Calculated properties

Formula	Space group	System	Method	Remark	Result
MgCdZn3Te5	R3m	-	DFT-r2SCAN	-	lowest optical phonon at the zone centre (negative if imaginary) 24.16 cm⁻¹; mean electronic relative permittivity 7.101; long-wavelength refractive index (mean over directions) 2.665
NbPt2	Immm	-	DFT (LDA)	-	density of states within about 0.2 eV of the Fermi level 0.558 states/eV per atom; mean Fermi velocity 6.068 10⁵ m/s
orthorhombic Be1 Hg1 Mg1 S3	Imm2, orthorhombic	-	HSEsol+SOC	without LO-TO splitting	top optical phonon 545 cm⁻¹
ScHf2Cu3	P4/mmm	on the lattice of ScHf2Rh3	AM05	-	density of states within about 0.2 eV of the Fermi level 1.169 states/eV per atom